Simulation summary

At the SevenNet-0+D3(BJ) (machine-learned potential) level, Br3ClMg2 (#10) shows a shear modulus (Hill average) of 9.32 GPa, a Young's modulus (Hill average) of 23.54 GPa and a Poisson's ratio (Hill average) of 0.263.
At the rigid-ion Morse (force field) level, Mn3NiO8Ti2 (#166) (remark: not the ground state) shows a shear modulus (Hill average) of 67.79 GPa, a Young's modulus (Hill average) of 175.3 GPa, a highest zone-centre vibration of the computed cell of 803.1 cm⁻¹, an energy of mixing from Ni2TiO4 and Mn2TiO4 in the Fd-3m structure of 9.14 meV/atom, a Poisson's ratio (Hill average) of 0.293 and a longitudinal speed of sound in a polycrystal of 7.068 km/s.
According to MACE-MPA-0 (machine-learned potential), AuCu3Sn4 (P-3m1) has a shear modulus (Hill average) of 21.99 GPa, a Young's modulus (Hill average) of 59.81 GPa, an elastic constant C11 of 94.32 GPa, an elastic constant C12 of 67.57 GPa, an elastic constant C13 of 48.90 GPa and an elastic constant C33 of 122.5 GPa.
According to DFT (PBE), In3GaN4 (Pm) (remark: doubtful) has a shear modulus (Hill average) of 59.91 GPa, a Young's modulus (Hill average) of 155.7 GPa, a Poisson's ratio (Hill average) of 0.300, a Vickers hardness (empirical estimate) of 9.047 GPa, a longitudinal speed of sound in a polycrystal of 5.662 km/s and a transverse speed of sound in a polycrystal of 3.029 km/s.